Task: estimate the r²SCAN result for a Zn atom (bonded to 4 O; 2.56 Å from the defect) at an O vacancy (charge +2; the missing O was bonded to 2 In and 2 Zn; nearest metals In at 2.5 Å, Zn at 2.6 Å, Zn at 2.6 Å, Zn at 2.6 Å and In at 2.7 Å) in amorphous In-Ga-Zn oxide (In:Ga:Zn = 5:1:6) (remark: such values missed their lab check; a learned potential made the glass).
Answer: C_Q (e²qQ/h) of ⁶⁷Zn 13.7 MHz and quadrupolar asymmetry parameter η_Q 0.35

Task: estimate the r²SCAN on HSE06 geometries result for a nearest-neighbor N_O–Al_Si pair in low quartz (SiO2) (charge +1, spin 1/2, about C1 symmetry, nucleus: N with 1 O at 1.34 Å, 1 Si at 1.82 Å and 1 Al at 1.92 Å, part of the defect and with the most spin) (remark: the sign means little, as η is near 1).
Answer: e²Qq/h (¹⁴N) -5.34 MHz